formula	space group	theory	L*	a* value	CIELAB b* (+ yellow, − blue)	CIE 1976 a,b chroma
YAuAl4	Cmcm, no. 63	DFT (r2SCAN)	83	1	-1	1
Hf5Ir6Zn	Immm	DFT (r2SCAN)	75	1	3	3